DFT results

We ran DFT-PBEsol on the band of the Si-O stretch of OH bonded to Si (mixed with the bend of OH bonded to Si; motion of the slab's own bonds; the higher in wavenumber of 2 such; 5 modes per cell) at the reacting site after the step O-MoOCl3* + H → O-MoOCl2* + HCl (earlier: MoOCl4 binds at O-H and loses Cl as HCl) on α-cristobalite SiO2(101) surface with 4.9 single silanol groups per nm² (simulation cell of 1.6 nm²) (remark: the product may have lower forms) and found that its average length of the stretching bonds is 1.637 angstrom.